First-principles data

| Compound | Space group | Case | Theory | Remark | Surface energy [J/m²] |
|---|---|---|---|---|---|
| Al2GaInSb4 | Cm, No. 8 | (010) surface plane, 11.0 Å slab | rSCAN | doubtful: it includes the strain energy of another functional's geometry | 0.55 |
| GaInN2 | P3m1, No. 156 | (11-20) surface plane, 5.0 Å slab | revPBE+D3(BJ) | doubtful: it includes the strain energy of another functional's geometry | 1.77 |
| Fe2CoPd | P4/mmm | (110) surface, 5.7 Å film | PET-OMat-S (machine-learned potential) | - | 2.00 |
| HfZrO4 | Cmmm | (010) surface, 10.4 Å film | DFT (PBEsol) | - | 1.26 |
| AgTi | P4/nmm, No. 129 | (100) surface plane, 5.7 Å slab | DFT (r2SCAN) | - | 1.80 |
| Pt2LaSi2 | P4/nmm, No. 129 | (100) surface plane, 8.6 Å slab | PET-OMat-S (machine-learned potential) | - | 1.08 |
| SnVH | P-6m2, No. 187 | (11-20) surface plane, 8.1 Å slab | revPBE | doubtful: it includes the strain energy of another functional's geometry | 1.08 |
| NiPtSi2 | Pmn21, No. 31 | (100) surface plane, 5.2 Å slab | MACE-MPA-0 (machine-learned potential) | - | 1.59 |
| Cu2Ni | Fm-3m, No. 225 | (111) surface plane, 9.5 Å slab | DFT-LDA | doubtful: it includes the strain energy of another functional's geometry | 1.36 |
| AlWN2 | P3m1, No. 156 | (11-20) surface plane, 9.0 Å slab | PET-OMat-S (machine-learned potential) | - | 1.52 |
| ZnP2O6 | C2/c, No. 15 | (001) surface plane, 4.7 Å slab | SevenNet-l3i5+D3(BJ) (machine-learned potential) | - | 0.99 |
| Mg2SSe | P3m1, No. 156 | (11-20) surface plane, 6.2 Å slab | PBE+D3(BJ) | doubtful: it includes the strain energy of another functional's geometry | 0.73 |